DFT results

Calculations on YRu₂Ge₂B (space group P4/mmm) with r²SCAN yield a mean interband ε2 from 800 to 2500 nm of 23. With r²SCAN, we obtain for Zr₃Cr₂Ga₆ (space group Pmmn) a plasma frequency of 1.88 eV, a rms Fermi velocity of 2.11 ×10⁵ m/s, a resistivity times mean free path of 31.7 ×10⁻¹⁶ Ω m², a lowest plasma frequency of 1.82 eV, a highest plasma frequency of 1.91 eV and a resistivity times mean free path along best axis of 28.2 ×10⁻¹⁶ Ω m². Calculations on BiMgPaO₆ (space group P312) with r²SCAN shifted to the HSE06 gap yield a refractive index at long wavelengths of 2.11, an electronic permittivity of 4.46, a refractive index at 589 nm of 2.18, a birefringence at long wavelengths of 0.028, a birefringence at 589 nm of 0.030 and a Abbe number of 21. With r²SCAN, we obtain for Cu6PS5Br (space group R3c) a formation energy of -0.33 eV/atom. Calculations on titanous sulfate (space group P-1) with r²SCAN+U shifted to the HSE06 gap yield a refractive index at long wavelengths of 1.67, an electronic permittivity of 2.78, a refractive index at 589 nm of 1.70, a birefringence at long wavelengths of 0.024, a birefringence at 589 nm of 0.027 and a Abbe number of 27. With r²SCAN, we obtain for Hf₃Zr (space group P6₃/mmc) a states at the Fermi level of 0.63 per eV per atom. With r²SCAN shifted to the HSE06 gap, we obtain for KTa₅O₁₃ (space group Pbcm) an onset of direct absorption at 1 per μm of 5.02 eV, a computed onset above band gap of 0.20 eV, an onset of direct absorption at 10 per μm of 5.31 eV, a direct absorption at 589 nm of 0.00 per μm and an efficiency of an ideal solar cell 0.5 μm thick by direct absorption of 0.0 %. With r²SCAN, we obtain for EuBiO₂F (space group P2₁/m) a magnetisation of 0.84 T and a spin polarisation at Fermi level of 91 %. Calculations on V₆AlP (space group Pm-3) with r²SCAN yield an interband ε2 (3 eV) of 24 and an interband ε2 (5 eV) of 11. Calculations on lutetium tantalate (space group I4₁/a) with r²SCAN yield an electron effective mass of 3.00 m_e. Calculations on BaSrAu₃ (space group Cmcm) with r²SCAN yield a width of hyperbolic range of 0.00 eV and a mean interband ε2 from 800 to 2500 nm of 20. With r²SCAN, we obtain for Pd₄Pt₂Zn (space group C2/m) a mean Bader basin volume (Pd) of 14.8 Å³, a mean Bader basin volume (Pt) of 16.6 Å³ and a mean Bader basin volume (Zn) of 10.8 Å³.